DFT results

Q: What does DFT-HSE06 give for tetragonal Cs2MoOBr5 in I4mm, tetragonal?
A: The volume is 36.2 Å3/atom.

Q: What does mBEEF give for the (001) surface of LaPdIn2 in Cmcm (14.9 Å film)?
A: The work function φ is 4.01 eV.

Task: estimate the vdW-DF-cx result for the rutile chromium dioxide (100) surface in P42/mnm, tetragonal (d_slab = 11.0 Å).
Answer: density of electronic states g(E) within roughly 0.2 eV on either side of the Fermi level 0.341 states/eV per atom, spin polarisation of the electronic states near the Fermi level 99.81 % and maximum local spin moment 2.149 Bohr magnetons

Q: What does DFT-HSE06 give for the (10-10) surface of Rb2PuCl6 in P-3m1 (12.5 Å film)?
A: The maximum local spin moment is 3.898 Bohr magnetons.

Task: estimate the PET-OMAD-S (machine-learned potential) result for tetragonal CaPd2GaGe in P4/nmm, tetragonal.
Answer: c44 28.85 GPa, Poisson's ratio (Voigt–Reuss–Hill average) 0.409, isotropic aggregate VP 3.998 km s⁻¹, S-wave velocity of the polycrystalline material 1.571 km s⁻¹ and Debye temperature ΘD from the average sound velocity 200.9 K

Task: estimate the DFT-r2SCAN result for rhombohedral La3MoO6 in R-3, rhombohedral (remark: not the ground state).
Answer: maximum local spin moment 2.014 Bohr magnetons

Task: estimate the DFT-r2SCAN result for neutral Co on the Si site (Co_Si) in tetragonal CoTi2Si2 in P4/mbm, tetragonal (relative to the pure elements, supercell of 30 atoms).
Answer: formation energy 2.11 eV

Q: What does DFT-r2SCAN give for a neutral C-site vacancy (V_C) in tetragonal Y2FeZnC in P4/mmm, tetragonal (30 atoms/cell) (remark: doubtful)?
A: The average nearest-neighbor outward relaxation at the defect site is -0.091 Å and the maximum host-atom displacement is 0.104 Å.

Task: estimate the DFT-PBEsol result for a Se-for-Br substitution (Se_Br) in tetragonal AcOBr (actinium oxybromide) in P4/nmm, tetragonal (doped with 25% selenium).
Answer: total magnetic moment per cell 1 Bohr magnetons and maximum local spin moment 0.554 Bohr magnetons

Q: What does DFT (LDA) give for tetragonal Zr2Cu2Zn in P4/mbm, tetragonal?
A: The density of electronic states g(E) within roughly 0.4 eV on either side of the Fermi level is 0.934 states/eV per atom.

Task: estimate the SCAN+rVV10 result for tetragonal TaW2Mo5 in I4/mmm, tetragonal.
Answer: density of electronic states g(E) within roughly 0.4 eV on either side of the Fermi level 0.451 states/eV per atom

Q: What does r2SCAN+rVV10 give for the rhombohedral Ru2CoNi2Al3 (11-20) surface in R3m, rhombohedral (d_slab = 10.2 Å)?
A: The net spin moment is 0.44 μB per atom.

Task: estimate the MS-PBEl result for a neutral N-site vacancy (V_N) (next to 6 Ta) in hexagonal Ta2WN3 in P-6m2, hexagonal (24 atoms/cell).
Answer: density of electronic states g(E) within roughly 0.4 eV on either side of the Fermi level 0.339 states/eV per atom

Task: estimate the DFT-HSE06 result for the tetragonal W3Si4 (100) surface in I4/mmm, tetragonal (d_slab = 6.3 Å).
Answer: calculated band-gap energy 0.00 eV

Task: estimate the DFT-HSE06 result for a neutral Ga-site vacancy (V_Ga) (site 3 of 3) in tetragonal Y2AuZn3Ga4 in P-4m2, tetragonal (30 atoms/cell).
Answer: density of electronic states g(E) within roughly 0.4 eV on either side of the Fermi level 0.304 states/eV per atom

Experiment gives Ga0.75Al0.25As (alloy, F-43m) a band gap of 1.81 eV (film, 300 K, direct, reflectivity).
Task: estimate the DFT (LDA) result for orthorhombic Ga3AlAs4 in Fmm2, orthorhombic.
Answer: calculated band-gap energy 0.61 eV

Q: What does DFT-HSE06 give for the monoclinic TlZnCl3 (001) surface in C2/m, monoclinic (d_slab = 19.4 Å) (remark: doubtful: the cell may not be fully relaxed)?
A: The calculated Eg (direct) is 5.246 eV.

Q: What does AM05 give for a Ga-for-Sn substitution (Ga_Sn) in tetragonal AgSn2 in I4/mmm, tetragonal (1 in every 18 substituted) (remark: doubtful: it includes the strain energy of another functional's geometry)?
A: The substitution energy E_sub is 0.16 eV.

Task: estimate the DFT-r2SCAN result for K substituting for La (6-fold site) in La3RuTe2 in I4/mmm (1 in 15).
Answer: average distance from the impurity site to the 6 nearest atoms 3.730 Å and relative change in volume per atom 0.826 %

Q: What does optB86b-vdW give for a sheet of HfS2Cl2 in C2/m (2 layers)?
A: The ionization potential is 6.18 eV.

Q: What does mBEEF give for triclinic Y25Sb5Se18Cl2 in P1, triclinic (distant pair)?
A: The density of electronic states g(E) within roughly 0.4 eV on either side of the Fermi level is 0.472 states/eV per atom.

Task: estimate the DFT-HSE06 result for monoclinic Ta2Co3Cu3 in Cm, monoclinic.
Answer: density of electronic states g(E) within roughly 0.2 eV on either side of the Fermi level 0.315 states/eV per atom

Task: estimate the DFT-PBEsol result for a neutral S interstitial in La5Pb3S in P63/mcm (36-atom cell).
Answer: density of electronic states g(E) within roughly 0.4 eV on either side of the Fermi level 0.707 states/eV per atom

Task: estimate the BEEF-vdW result for a (0001) slab of Fe2Co3 (~10 Å thick ({111} of the parent cubic lattice), outermost Fe replaced by Ni).
Answer: work function φ 5.11 eV